Within r²SCAN+D3(BJ), β-KrF2 (P42/mnm, No. 136) (under 4 GPa) (remark: without LO-TO splitting) is found to have a highest Γ-point phonon frequency of 538 cm-1.